Computed values

Q: What does transition-state theory on PBEsol give for one Zn adatom at the triangular-microfaceted B step of the Pd(111) surface (remark: the same calculation in r2SCAN+rVV10 missed its lab check on barriers; the program warned about an electronic state)?
A: The edge-diffusion jump rate per path along the base of the step at 25 °C is 1.7e+07 s⁻¹, the edge-diffusion jump rate per path along the base of the step at 100 °C is 1.8e+08 s⁻¹, the edge-diffusion jump rate per path along the base of the step at 250 °C is 2.6e+09 s⁻¹ and the edge-diffusion jump rate per path along the base of the step at 400 °C is 1.2e+10 s⁻¹.

Q: What does PBEsol ΔSCF on r²SCAN+rVV10 geometries give for a surface Si atom (bonded to 2 Si and 3 Ti, and to O of the adsorbate; 0.1 Å below the adsorbate-free surface's top heavy atom) beside reacted W(CO)6 (split into C6O5W (on Si and Ti) and O (on Si and Ti)) on clean (001)-oriented C54 TiSi<sub>2</sub> surface (coverage 0.64 per nm²) (remark: its lab check passed, but had no case like this; the thin slab distorts; the surface is metastable, as it has a lower form; other products may be lower)?
A: The Si 2p3/2 binding energy (referenced to the Fermi level, calibrated to one measured line) is 99.96 eV and the binding energy offset of the silicon 2p3/2 photoemission peak from the substrate's own peak is 0.80 eV.